First-principles data

HSEsol run on MgSO4 (I-4) finished: heat of formation = -2.09 eV/atom [measured: MgSO4 (Cmcm): formation enthalpy -1284.9 kJ/mol (298 K)]
r²SCAN run on Ag7MnTiV7O8F32 (P1) finished: compression modulus = 33 GPa
r²SCAN+rVV10 run on LiMgCd3Zn3InS9 (Pm) finished: heat of formation = -0.96 eV/atom
r²SCAN+U run on Ba3HgMn2(SO4)6 (No. 149) finished: heat of formation = -2.07 eV/atom
r²SCAN run on Ac3Se4 (No. 220) finished: total magnetic moment per atom = 0.00 Bohr magnetons per atom
r²SCAN run on Sc2HfN3 (No. 164) finished: theoretical density = 7.51 g cm⁻³, energy relative to competing phases = 13 meV per atom, crystal binding energy relative to isolated atoms = 6.95 eV/atom, DOS at the Fermi level = 0.17 per eV per atom
r²SCANh run on zinc uranate (No. 14) finished: heat of formation = -2.75 eV/atom
r²SCAN run on HfNbO3N (No. 2) finished: shear modulus G = 107 GPa, Young's modulus = 278 GPa
r²SCAN+rVV10 run on CuBi(001) surface (No. 51) finished: surface formation energy = 0.23 J/m^2
r²SCAN run on BaIrGe3 (I4mm) finished: theoretical density = 8.53 g cm⁻³, energy relative to competing phases = -20 meV per atom, crystal binding energy relative to isolated atoms = 4.72 eV/atom, DOS at the Fermi level = 0.34 per eV per atom
r²SCAN run on Sr16Sn7WO32(010) surface (No. 10) finished: surface formation energy = 0.92 J/m^2
r²SCAN+rVV10 run on MgZn4Te5 (P3m1) finished: theoretical density = 5.27 g cm⁻³, energy relative to competing phases = 17 meV per atom, crystal binding energy relative to isolated atoms = 2.72 eV/atom
r²SCAN run on AgAu5 (R32), (0001) surface finished: surface formation energy = 0.87 J/m^2
GGA-PBEsol run on HfNbN2 (No. 166), neutral missing N atom (v_N), N-rich chemical potentials finished: ΔE_f = 2.74 eV
r²SCAN+rVV10 run on Cu3SbS3(100) surface (No. 62) finished: surface formation energy = 0.49 J/m^2
r²SCAN+rVV10 run on Ca4Sc7HfZr4AsS23 (No. 1) finished: energy relative to competing phases = 19 meV per atom, crystal binding energy relative to isolated atoms = 5.66 eV/atom
r²SCAN run on PbMgAl2Mo3O11 (P63mc), (10-10) surface (remark: may be polar) finished: surface formation energy = 1.71 J/m^2
r²SCAN run on Bi5Ge2O12 (No. 12) finished: heat of formation = -1.39 eV/atom
r²SCAN run on NiPt3Si4 (No. 11), Sb as a dilute alloying solute finished: enthalpy of solution of Sb = 0.92 eV, heat of solution of antimony at its solubility limit = 1.21 eV, ΔV_rel(Sb) = 9.7 Å^3, heat of solution at saturation minus that from the element = 0.29 eV
r²SCAN run on Cs8K4La4H3F21 (No. 2) finished: theoretical density = 3.95 g cm⁻³, energy relative to competing phases = 34 meV per atom, crystal binding energy relative to isolated atoms = 4.39 eV/atom
r²SCAN run on Cu3As (P63/mmc) finished: total magnetic moment per atom = 0.00 Bohr magnetons per atom
r²SCAN run on InNbBO3N(0001) surface (No. 143) finished: surface formation energy = 0.02 J/m^2
r²SCAN+U run on Mo7Si15BAsO48 (No. 1) (remark: the magnetic order is undecided) finished: total magnetic moment per atom = 0.06 Bohr magnetons per atom
r²SCAN+rVV10 run on Cs3Li2CuTe3(001) surface (No. 67) finished: semilocal ionisation potential IP = E_vac − E_V = 1.78 eV, CBM depth below vacuum (semi-local functional) = 0.22 eV
HSE06+D3 run on CdI2-type silicon disulfide finished: heat of formation = -0.71 eV/atom [measured: SiS2 (Ibam): formation enthalpy -250.6 kJ/mol (298 K)]
r²SCANh run on Rb2HfTe3 (No. 14) finished: total magnetic moment per atom = 0.00 Bohr magnetons per atom
r²SCAN run on Ti2Ni5Pd (No. 156) finished: theoretical density = 8.55 g cm⁻³, energy relative to competing phases = 41 meV per atom, crystal binding energy relative to isolated atoms = 5.05 eV/atom, DOS at the Fermi level = 0.18 per eV per atom
r²SCAN run on distrontium germanide(10-10) surface (No. 189) finished: WF = 2.07 eV
r²SCAN+rVV10 run on CuInSi2P4(001) surface (No. 121) finished: surface formation energy = 1.03 J/m^2
r²SCAN run on LiRh2O4(111) surface (No. 227) finished: WF = 4.02 eV
HSE run on Li5ScF8 (No. 212) finished: calculated E_g^dir = 9.19 eV
r²SCAN run on FeNiSi (No. 62) finished: compression modulus = 183 GPa